First-principles data

Calculations on CrGeTe<sub>2</sub> (space group Pnnm, No. 58) with PBE yield a lattice constant a of 6.799 Å, a lattice constant b of 7.314 Å, a lattice constant c of 4.098 Å, a density of 6.190 g/cm³, a mean distance to the nearest neighbour of 2.873 Å and a shortest distance from Ge to its first shell of neighbours of 2.927 Å.